DFT results

trigonal AgCuAl3 (space group P3m1, trigonal), substitutional Au impurity at the Ag site (site 3 of 3), 1 out of 9 by GGA-PBEsol => DOS near EF (about ±0.4 eV) 0.303 states/eV per atom
monoclinic GeSi3C3Sn (space group Cm, monoclinic), neutral antisite Si on the Ge sublattice, periodic cell with 32 atoms by GGA-PBEsol => DOS near EF (about ±0.4 eV) 0.140 states/eV per atom
orthorhombic HfTa3Se8 (space group Pmmm, orthorhombic) by GGA-PBEsol => DOS near EF (about ±0.4 eV) 0.480 states/eV per atom
α-Zr (space group P63/mmc), (11-20) surface, 6.4 Å film by PBEsol+SOC (remark: doubtful: the cells may differ in a second way, such as a distortion that only some of them made, so their differences needn't come from the stated change) => DOS near EF (about ±0.4 eV) 1.444 states/eV per atom
rhombohedral AlBNSb (space group R3m, rhombohedral), substitutional Zn impurity at the Al site, 14.3% Zn doping by GGA-PBEsol => DOS near EF (about ±0.4 eV) 0.125 states/eV per atom
WMoN2 (space group Pmc21), Ta substituting for W, 25% Ta by GGA-PBEsol => DOS near EF (about ±0.4 eV) 0.410 states/eV per atom
orthorhombic As (space group Cmce, orthorhombic), Ge at a substitutional site, 1 out of 24 by PBE+D3 => DOS near EF (about ±0.4 eV) 0.175 states/eV per atom
tetragonal Ti2ReB2 (space group P4/mbm, tetragonal), neutral interstitial B, periodic cell with 30 atoms by GGA-PBEsol => DOS near EF (about ±0.4 eV) 0.296 states/eV per atom
cubic ordered Ta0.5Nb0.5Co2 (space group F-43m, cubic), neutral Co monovacancy, periodic cell with 24 atoms by GGA-PBEsol => DOS near EF (about ±0.4 eV) 1.472 states/eV per atom
monoclinic TiWS4 (space group Cm, monoclinic) by r²SCAN+D3(BJ) => DOS near EF (about ±0.4 eV) 0.279 states/eV per atom
orthorhombic Ti2PtNiSi2 (space group Pmn2_1, orthorhombic) by SCAN => DOS near EF (about ±0.4 eV) 0.406 states/eV per atom
Ag, neutral C interstitial defect, periodic cell with 27 atoms by r2SCAN meta-GGA (remark: doubtful) => DOS near EF (about ±0.4 eV) 0.305 states/eV per atom
ZrV2W3Si3 (space group Amm2) by r2SCAN meta-GGA => DOS near EF (about ±0.4 eV) 0.539 states/eV per atom, enthalpy of mixing ΔH_mix from the P-62m end members ZrWSi and VWSi 37.40 meV atom⁻¹
B2 LiPd, substitutional Ag impurity at the Pd site, 1 out of 16 by vdW-DF2 => DOS near EF (about ±0.4 eV) 0.254 states/eV per atom
trigonal TaSi2C3 (space group P3m1, trigonal), neutral Ta monovacancy (site 1 of 2), periodic cell with 48 atoms by rev-vdW-DF2 => DOS near EF (about ±0.4 eV) 0.174 states/eV per atom
orthorhombic TaWMoP3 (space group Amm2, orthorhombic), substitutional C impurity at the P site (next to 4 Mo and 2 W), 16.7% C doping by GGA-PBEsol => DOS near EF (about ±0.4 eV) 0.378 states/eV per atom
Pt2NiCuAl4 (space group C2) by r²SCAN+SOC => DOS near EF (about ±0.4 eV) 0.288 states/eV per atom
Ni2TiAl (space group Fm-3m) by PW91 => DOS near EF (about ±0.4 eV) 0.765 states/eV per atom
WC-type TaAs, neutral N interstitial defect, periodic cell with 36 atoms by GGA-PBEsol => DOS near EF (about ±0.4 eV) 0.215 states/eV per atom
α-Ti (space group P63/mmc) by rSCAN => DOS near EF (about ±0.4 eV) 1.070 states/eV per atom
tetragonal RuO2 (space group P4_2/mnm, tetragonal), neutral O monovacancy, periodic cell with 24 atoms by GGA-PBE => DOS near EF (about ±0.4 eV) 0.698 states/eV per atom
tetragonal CuO (space group P4_2/mmc, tetragonal), substitutional N impurity at the O site, 6.25% N doping by r2SCAN meta-GGA => DOS near EF (about ±0.4 eV) 0.534 states/eV per atom
trigonal PtSTe (space group P3m1, trigonal) by DFT-LDA => DOS near EF (about ±0.4 eV) 0.280 states/eV per atom
monoclinic Os2CrFeSb6As2 (space group Cm, monoclinic) by GGA-PBEsol => DOS near EF (about ±0.4 eV) 0.309 states/eV per atom, degree of spin polarisation around EF -11.54 %, maximum local spin moment 2.095 μ_B, enthalpy of mixing ΔH_mix from the Pm end members OsFeSb3As and OsCrSb3As -5.540 meV atom⁻¹
rhombohedral Pb5Sb (space group R32, rhombohedral), neutral Pb monovacancy (next to 10 Pb and 2 Sb), periodic cell with 24 atoms by GGA-PBEsol => DOS near EF (about ±0.4 eV) 0.552 states/eV per atom
Ga3AlAs2Bi2 (space group Pm) by r2SCAN meta-GGA => DOS near EF (about ±0.4 eV) 0.087 states/eV per atom
trigonal AuSb2GaTe5 (space group P3m1, trigonal) by GGA-PBE => DOS near EF (about ±0.4 eV) 0.407 states/eV per atom
hexagonal ordered W0.5Mo0.5OS (space group P-6m2, hexagonal), neutral Mo monovacancy, periodic cell with 24 atoms by r²SCAN+SOC (remark: doubtful: the average over energy may be far from the value at the Fermi level itself, and can even change the other way) => DOS near EF (about ±0.4 eV) 0.098 states/eV per atom
NbMo3Se8 (space group P-6m2), Ta substituting for Nb, 1 in 4 by GFN1-xTB (tight binding) => DOS near EF (about ±0.4 eV) 0.262 states/eV per atom
ZrAl3 (space group C2/m), Hf substituting for Zr, 1 in 8 by GGA-PBEsol => DOS near EF (about ±0.4 eV) 0.263 states/eV per atom
Sn2CGe (space group R3m) by GGA-PBEsol => DOS near EF (about ±0.4 eV) 0.206 states/eV per atom
face-centered cubic Ru, neutral H interstitial defect, periodic cell with 27 atoms by GGA-PBEsol => DOS near EF (about ±0.4 eV) 0.954 states/eV per atom